Computed values

Na4Se3S (P3m1, trigonal) / MACE-MPA-0 (machine-learned potential) / average volume per atom: 25.6 A^3/atom
AlAuTi (I4mm, tetragonal) / rSCAN / average volume per atom: 16.2 A^3/atom